harmonic transition-state theory on rev-vdW-DF2 predicts that SiH3CH3* → CH3* + SiH3* over CoSi(100) terminated by Co and Si, CO precoverage 3.4 nm⁻² (1.17 nm² cell) (remark: this method missed its lab check on clean surfaces' barriers) has a log10 k_fwd (s⁻¹) at 200 °C of 1.8, a log10 k_fwd (s⁻¹) at 300 °C of 3.7, a log10 k_fwd (s⁻¹) at 400 °C of 5.1, a 300 °C reverse rate constant per site at unit coverages, log10(k/s⁻¹) of 2.5 and a log10 γ (reaction probability per gas-phase collision with the surface, no blocking by the layer, 300 °C) of -1.0. harmonic transition-state theory on RPBE//rev-vdW-DF2 gives the reaction Al(N(CH3)2)2(Cp)* → Al(N(CH3)2)(Cp)* + N(CH3)2* on Al/Cu-terminated θ-CuAl2(101) (remark: the surface itself rearranges) a log10 k_fwd (s⁻¹) at 200 °C of 10.6, a log10 k_fwd (s⁻¹) at 300 °C of 11.1 and a log10 k_fwd (s⁻¹) at 400 °C of 11.5. harmonic transition-state theory on optB88-vdW//rev-vdW-DF2 gives SiH3Cl* → SiH2Cl* + H* on the Si-terminated NbSi2(10-12) surface with 7.8 CH3O/nm² preadsorbed (1.53 nm² cell) (remark: the same calculation in rev-vdW-DF2 missed its lab check on clean surfaces' barriers; the surface itself rearranges; an adsorbed state may be short-lived; it may split as it lands; the layer rearranges into a higher form than its reference, and a lower one may exist; the barrier may be far too high, as the top wasn't joined to the reactant; no saddle, as the path falls straight to the products) a log10 k_fwd (s⁻¹) at 200 °C of 0.5, a log10 k_fwd (s⁻¹) at 300 °C of 2.2 and a log10 k_fwd (s⁻¹) at 400 °C of 3.4. harmonic transition-state theory on optB88-vdW//rev-vdW-DF2 gives SiCl2N(CH3)2* dissociation into N(CH3)2* + SiCl2* on ScSi(010) with a mixed Sc/Si termination (c < a < b) (remark: the same calculation in rev-vdW-DF2 missed its lab check on barriers; further bonds break past the saddle) a log10 k_fwd (s⁻¹) at 200 °C of 4.4, a log10 k_fwd (s⁻¹) at 300 °C of 5.9, a log10 k_fwd (s⁻¹) at 400 °C of 7.0 and a 300 °C reverse rate constant per site at unit coverages, log10(k/s⁻¹) of 2.9. harmonic transition-state theory on optB88-vdW//rev-vdW-DF2 gives the reaction N2O* → N2* + O* on Rh(111) precovered with 3.0 PF3 per nm² (1.01 nm² cell) (remark: the same calculation in rev-vdW-DF2 missed its lab check on clean surfaces' barriers) a log10 k_fwd (s⁻¹) at 200 °C of 12.1, a log10 k_fwd (s⁻¹) at 300 °C of 12.1, a log10 k_fwd (s⁻¹) at 400 °C of 12.1, a 300 °C reverse rate constant per site at unit coverages, log10(k/s⁻¹) of -11.0 and a log10 γ (reaction probability per gas-phase collision with the surface, no blocking by the layer, 300 °C) of 0.0. harmonic transition-state theory on optB88-vdW//rev-vdW-DF2 gives the decomposition of chemisorbed or physisorbed CH3N to surface-bound CH2N and H on Si/Ti-terminated Ti5Si3(0001) (remark: the same calculation in rev-vdW-DF2 missed its lab check on barriers; the program warned about an electronic state) a log10 k_fwd (s⁻¹) at 200 °C of 5.0, a log10 k_fwd (s⁻¹) at 300 °C of 6.3, a log10 k_fwd (s⁻¹) at 400 °C of 7.3 and a 300 °C reverse rate constant per site at unit coverages, log10(k/s⁻¹) of -0.1. harmonic transition-state theory on RPBE//rev-vdW-DF2 gives the dissociation of adsorbed CH2CHCHCH2 into adsorbed CH2CHCHCH and H on Ir(100) a log10 k_fwd (s⁻¹) at 200 °C of 8.6, a log10 k_fwd (s⁻¹) at 300 °C of 9.3, a log10 k_fwd (s⁻¹) at 400 °C of 9.8, a 300 °C reverse rate constant per site at unit coverages, log10(k/s⁻¹) of 7.0 and a common logarithm of the reaction probability per molecule striking the surface from the gas at 300 °C of 0.0. harmonic transition-state theory on RPBE//rev-vdW-DF2 gives HCOOH* decomposition into HCO* and OH* on the Ru(0001) surface carrying 1.3 chd per nm² (1.59 nm² cell, chd: 1,3-cyclohexadiene) (remark: the search may have missed a lower arrangement of the layer) a log10 k_fwd (s⁻¹) at 200 °C of 7.1, a log10 k_fwd (s⁻¹) at 300 °C of 8.0 and a log10 k_fwd (s⁻¹) at 400 °C of 8.6. harmonic transition-state theory on r2SCAN+rVV10//rev-vdW-DF2 predicts that Ta(CH3O)4N* + CH3OH* formation from Ta(CH3OH)(CH3O)4N* on the (10-11) plane of ε-TaN with a terminating N layer (remark: the same calculation in rev-vdW-DF2 missed its lab check on barriers; the barrier may be far too high, as the path may not begin at the reactant's lowest pose) has a log10 k_fwd (s⁻¹) at 200 °C of 9.1, a log10 k_fwd (s⁻¹) at 300 °C of 10.1, a log10 k_fwd (s⁻¹) at 400 °C of 10.7 and a 300 °C reverse rate constant per site at unit coverages, log10(k/s⁻¹) of -1.1. harmonic transition-state theory on r2SCAN+rVV10//rev-vdW-DF2 predicts that the reaction Al(N(CH3)2)3* → Al(N(CH3)2)2* + N(CH3)2* on Al-terminated RuAl(100) precovered with 1.9 tmm per nm² (1.61 nm² cell, tmm: trimethylenemethane) (remark: the same calculation in rev-vdW-DF2 missed its lab check on clean surfaces' barriers; may be too fast, as any rise to the separated fragments isn't counted) has a log10 k_fwd (s⁻¹) at 200 °C of 4.4, a log10 k_fwd (s⁻¹) at 300 °C of 5.9, a log10 k_fwd (s⁻¹) at 400 °C of 6.9 and a log10 γ (reaction probability per gas-phase collision with the surface, no blocking by the layer, 300 °C) of 0.0. harmonic transition-state theory on optB88-vdW//rev-vdW-DF2 gives the reaction NiCp(NO)* → Ni(cyclo[CCHCHCHCH])(NO)* + H* on Al/Ni-terminated NiAl(110) precovered with 2.1 CH3CH(CH2)CH3 per nm² (0.94 nm² cell) (remark: the same calculation in rev-vdW-DF2 missed its lab check on clean surfaces' barriers; may be too fast, as any rise to the separated fragments isn't counted) a log10 k_fwd (s⁻¹) at 200 °C of -4.2, a log10 k_fwd (s⁻¹) at 300 °C of -1.2, a log10 k_fwd (s⁻¹) at 400 °C of 0.9 and a log10 γ (reaction probability per gas-phase collision with the surface, no blocking by the layer, 300 °C) of 0.0. harmonic transition-state theory on optB88-vdW//rev-vdW-DF2 predicts that the dissociation of adsorbed SiCl3OCH3 into adsorbed SiCl2OCH3 and adsorbed Cl on the Si-terminated (021) surface of ZrSi2 (c < a < b setting) (remark: the same calculation in rev-vdW-DF2 missed its lab check on barriers; an adsorbed state has a lower form, perhaps behind a barrier; the saddle is mainly another motion than the bond's breaking) has a log10 k_fwd (s⁻¹) at 200 °C of 8.8, a log10 k_fwd (s⁻¹) at 300 °C of 9.2 and a log10 k_fwd (s⁻¹) at 400 °C of 9.5.